Computed values

[r²SCAN] Nb12MnAl3 (Pmmm, #47): magnetic polarization J = 0.014 T, Fermi-level spin polarization = 21 %